- Zr6RhBi2 in P-62m, Ag substituting for Bi, 1 in 6: r2SCAN+rVV10 density of states within about 0.4 eV of the Fermi energy 0.863 states/eV per atom
- Zr<sub>2</sub>TaGe<sub>2</sub> in #127, neutral germanium on the zirconium site, 40-atom cell: r2SCAN average outward displacement of the defect's nearest neighbors 0.044 Å, largest displacement of a host atom 0.112 Å